Calculated properties

| compound | symmetry | system | functional | remark | result |
|---|---|---|---|---|---|
| mixed OH- and H-terminated Si(100)-(2×1), one of each on every dimer, OH all on one side of the dimer row | - | reaction O-H* + HfCl4 → O-HfCl3* + HCl (first ligand exchange), A = 1.18 nm² per surface cell | ωB97M-V//r2SCAN+rVV10 | r2SCAN+rVV10 missed its lab check on barriers | activation barrier (from the adsorbed state) 0.89 eV; transition-state energy (relative to the separated reactants) -0.55 eV; reverse barrier (from the adsorbed products) 0.29 eV; overall barrier (largest rise from any state to a later one, desorption included) 0.89 eV |
| α-quartz SiO2 | P3221 | vacancy of Si, charge -3, spin 1/2, about C1 symmetry, nucleus: O with 1 Si at 1.57 Å, 2.35 Å from the atom with the most spin | HSE06 | HSE06, which gave the structure, may spread the hole too far | isotropic ¹⁷O hyperfine coupling a -119 MHz; axial ¹⁷O hyperfine coupling b (A∥ = a + 2b) -42.3 MHz; quadrupole coupling eQVzz/h of ¹⁷O -4.94 MHz; field-gradient asymmetry η 0.66; net spin on the atom (in its Voronoi cell) 0.271 electrons; net s spin on the atom (in its PAW sphere) 0.016 electrons |